{"compound": "trigonal Cs₃Sb₂I₆Cl₃", "space_group": "P3̄m1", "method": "an optimally tuned hybrid (PBE-based)", "tuned share of exact exchange at short range [%]": 41.3, "spread of the Wannier function that it's tuned on [Å²]": 2.94}
{"compound": "orthorhombic ScSeBr", "space_group": "Pmmn", "method": "an optimally tuned hybrid (PBE-based)", "tuned share of exact exchange at short range [%]": 32.7, "spread of the Wannier function that it's tuned on [Å²]": 2.42}